Simulation summary

DFT (PBE) run on Ba2ZrTiO6 (P4/mmm), -1.5% biaxial strain in the (001) plane finished: calculated smallest direct gap = 2.009 eV
HSE03 run on ordered Sc₀.₅Ga₀.₅BN₂ (Amm2) finished: calculated smallest direct gap = 2.983 eV